When OH on clean Ni(100) (coverage 1.04 per nm², intact) is calculated with r2SCAN+rVV10, the shortest bond from adsorbate O to surface Ni is 2.09 Å and the largest change in O-H bond length on adsorption is -0.007 Å.